Calculated properties

| Compound | Space group | System | Method | Remark | Γ-point frequency of the computational cell's topmost phonon branch [cm^-1] |
|---|---|---|---|---|---|
| In$_{2}$Ag$_{3}$Au$_{3}$Sb$_{2}$ | Pmm2, no. 25 | superlattice with a 1 + 1 repeat | PET-OMAD-S (machine-learned potential) | doubtful: it relaxed to a cell whose proportions differ from the given one's by over 8% | 169.2 |
| Ba$_{2}$SrMgSe$_{2}$S$_{2}$ | Pm, no. 6 | superlattice with a 1 + 1 repeat | MACE-MPA-0 (machine-learned potential) | - | 226.1 |
| ScInAl$_{2}$Sb$_{4}$ | P3m1, no. 156 | superlattice with a 1 + 1 repeat | SevenNet-0 (machine-learned potential) | - | 270.2 |
| BaPdAgBi$_{2}$ | P4/nmm, no. 129 | - | PET-MAD-S 1.6 (machine-learned potential) | - | 146.1 |